Compound	Space group	Theory	Calculated band gap [eV]
I$_2$Pt	#58	HSE06	2.1